ordered In0.75Ga0.25Te0.5Se0.5 [#160], shear strain of +1.5% between the [1-100] and [11-20] directions | PBE0+SOC | computed minimum vertical band gap: 0.934 eV
TeAsBr [P63mc], on the lattice of TeAsCl | HSE06+D3 | computed minimum vertical band gap: 1.430 eV
orthorhombic BeSiN2 | r2SCAN+D3(BJ)-ATM | computed minimum vertical band gap: 5.962 eV
ordered Hg0.25Zn0.75Te [#215] | LDA | computed minimum vertical band gap: 0.467 eV
Si [C2/m], at 0.5 GPa | GGA-PBEsol (remark: doubtful: the gap is so narrow that the bands may be crossed or inverted) | computed minimum vertical band gap: 0.406 eV; vs experiment: Si (phase not stated) at ambient pressure: smallest direct gap 3.4 eV (4.2 K, at the Γ point)
YCd2AsO6 [R3] | r²SCAN | computed minimum vertical band gap: 2.504 eV
TiNI [P4/nmm] | vdW-DF2 | computed minimum vertical band gap: 0.430 eV
LiGeF3 [R3m] | r²SCAN | computed minimum vertical band gap: 5.378 eV
InAlS3 [R3c], -3% uniaxial strain along [0001] | HSE06 | computed minimum vertical band gap: 2.868 eV
RbNa2LaI6 [#146] | AM05 | computed minimum vertical band gap: 3.137 eV
ScInS2 [#166], -1.5% biaxial strain in (0001), no Poisson relaxation | HSE06 | computed minimum vertical band gap: 2.061 eV | energy relative to the unstrained structure: 4.436 meV per atom | mean in-plane stress σ_∥ (positive = tensile): -1.972 GPa
InGa3Al2As6 [#25] | GGA-PBEsol | computed minimum vertical band gap: 0.500 eV
Al2CS [#115] | HSE06 | computed minimum vertical band gap: 2.297 eV
ordered Mg0.5Cd0.5S0.25Te0.75 [#8] | HSE06 | computed minimum vertical band gap: 2.055 eV
InGaCdO4 [Imma], on the lattice of InGaZnO4 | LDA | computed minimum vertical band gap: 1.520 eV
SiH [#166] | MS0 | computed minimum vertical band gap: 3.073 eV